compound & space group & system & observed & method & remark & result \\
\hline
HfSnO4 & Cmmm, orthorhombic & neutral Hf-site vacancy (V_Hf) & - & r2SCAN & - & net moment change per monovacancy (ΔM_vac) 0.00 μB \\
spinel LiV2O4 & - & neutral O-site vacancy (v_O), under oxygen-rich conditions & - & r2SCAN & - & ΔEf 4.83 eV \\
Cs2Ti5O11 & C2/m, monoclinic & - & - & r2SCAN+U & - & bulk modulus B 51 GPa \\
spinel MnO2 & - & - & MnO2 (phase not stated): cohesive energy = 1299.1 kJ/mol (298 K); MnO2 (rutile, P42/mnm): density = 5.026 g/cm³ & r2SCAN & - & ρ 4.49 g cm⁻³; formation energy ΔEcp relative to the most competing phases 84 meV/atom; E_coh 4.89 eV/atom \\
Tb3ThN4 & Cmmm, orthorhombic & (201) facet & - & r2SCAN & - & surface energy γ 1.08 J/m^2 \\
Zn2SiO4-II & - & - & Zn2SiO4 (willemite, R-3): density = 3.9 g/cm³ & r2SCAN+rVV10 & - & ρ 4.71 g cm⁻³; formation energy ΔEcp relative to the most competing phases -19 meV/atom; E_coh 5.08 eV/atom \\
B2 ScPt & Pm-3m & (221) surface & - & r2SCAN & - & surface energy γ 1.43 J/m^2 \\
Ti2Rh5Al & Pbam, orthorhombic & (031) facet & - & r2SCAN & - & surface energy γ 2.50 J/m^2 \\
Ce3Zr5O16 & C222, orthorhombic & - & - & r2SCAN & - & ρ 6.43 g cm⁻³; formation energy ΔEcp relative to the most competing phases 46 meV/atom; E_coh 7.26 eV/atom \\
ZrAsS & Immm, orthorhombic & - & - & r2SCAN+rVV10 & - & V/N 19.2 Å3/atom \\
TbIrSi & Pnma & - & - & r2SCAN & 4f moments left out & magnetic moment 0.00 μB per atom \\
LiSr3TaO6 & R-3c & (10-14) surface & - & r2SCAN & - & surface energy γ 1.11 J/m^2 \\
TcPt8 & I4/mmm, tetragonal & - & - & r2SCAN & - & largest site-resolved magnetic moment 1.54 μB; magnetization 0.24 T; modulus of the electron spin polarization P(EF) 22 %; ferromagnetic stabilization energy relative to the lowest competing magnetic order 46 meV per magnetic atom \\
Sc3CO2 & Immm, orthorhombic & (103) facet & - & r2SCAN & - & workfunction 1.86 eV \\
Sn4P3 & R-3m, rhombohedral & - & - & PBEsol & - & V/N 22.6 Å3/atom \\
Mn3(PO4)2 & P2_1/c, monoclinic & (011) facet & - & r2SCAN+rVV10 & - & E_vac − E_VBM 5.81 eV \\